BiIn3Cu4 (space group C2/m, monoclinic); PET-MAD-S 1.6 (machine-learned potential); transverse speed of sound in a polycrystal 1.455 km/s; elastic Debye temperature 182.9 K
Fe7Pb (space group I4/mmm); r2SCAN; transverse speed of sound in a polycrystal 2.153 km/s; elastic Debye temperature 305.1 K
Ag2Nb (space group Immm, orthorhombic), lattice fixed to that of NbPt2; r2SCAN; transverse speed of sound in a polycrystal 2.341 km/s; elastic Debye temperature 313.1 K
CuPbF6 (space group P3); SevenNet-0 (machine-learned potential) (remark: doubtful: it relaxed to a cell whose proportions differ from the given one's by over 8%); transverse speed of sound in a polycrystal 1.805 km/s; elastic Debye temperature 233.9 K
Zn2BaO3 (space group Immm, orthorhombic); optB88-vdW; transverse speed of sound in a polycrystal 2.856 km/s; elastic Debye temperature 398.4 K
CuFe3 (space group Cmcm, orthorhombic); PET-OMat-S (machine-learned potential); transverse speed of sound in a polycrystal 1.990 km/s; elastic Debye temperature 295.5 K
Co7Hf (space group P-6m2, hexagonal); PBEsol; transverse speed of sound in a polycrystal 2.593 km/s; elastic Debye temperature 385.2 K
YSO (space group P1, triclinic); SevenNet-0 (machine-learned potential); transverse speed of sound in a polycrystal 2.629 km/s; elastic Debye temperature 334.1 K